Computed values

bond-breaking step N2O* → NO* + nitrogen adatom on molybdenum (110) with a preadsorbed C6H6 density of 1.7 nm⁻², 1.75 nm² cell by optB88-vdW//rev-vdW-DF2 (remark: the same calculation in rev-vdW-DF2 missed its lab check on clean surfaces' barriers; the barrier may be too high, as the path starts above the reactants' lowest state; the layer rearranges into a higher form than its reference, and a lower one may exist; a lower path, on which other bonds change too, may exist; the clean surface's cell may differ in width; the clean surface's value is doubtful) => ΔΔE_TS (covered − clean, each vs. gas phase) 0.17 eV
surface reaction CH3OH* → CH2OH* + H* over Ru(0001) in the presence of 2.5 adsorbed acac groups per nm², 1.59 nm² cell, acac: acetylacetonate by r²SCAN+rVV10//rev-vdW-DF2 (remark: the same calculation in rev-vdW-DF2 missed its lab check on clean surfaces' barriers; the barrier may be too high, as the path starts above the reactants' lowest state; the clean surface's cell may differ in width) => ΔΔE_TS (covered − clean, each vs. gas phase) 0.56 eV
reaction Rh(MeCp)(chd)* → Rh(MeCp)* + chd* on Rh(211) precovered with 1.7 (MeCp) per nm², 1.78 nm² cell, chd: 1,3-cyclohexadiene by optB88-vdW//rev-vdW-DF2 (remark: the same calculation in rev-vdW-DF2 missed its lab check on clean surfaces' barriers; the layer has a lower arrangement that the search missed; DFT didn't follow the whole path; the clean surface's value is doubtful; it binds differently on the clean surface) => ΔΔE_TS (covered − clean, each vs. gas phase) 1.79 eV
oxygen-assisted abstraction Ir(CH2CHCH2)(CO)3* + O* → Ir(CH2CCH2)(CO)3* + OH* on Ir(111) precovered with 7.4 O per nm², 1.61 nm² cell by rev-vdW-DF2 (remark: this method missed its lab check on clean surfaces' barriers; the barrier may be far too high, as the path may not begin at the reactant's lowest pose; the clean surface was searched harder than the layer; the clean surface's cell may differ in width) => ΔΔE_TS (covered − clean, each vs. gas phase) 2.14 eV